At the HISS level, Cl on C's site next to interstitial H in 4H-SiC (P63mc) (on the hexagonal site of C, net spin 1 μB at charge +1 and 0 μB at charge 0, in a metastable form at charge +1) (remark: such values missed their lab check) shows a spectral width of the emission at T = 0 K (h⁺ capture, initial q = 0) of 0.51 eV.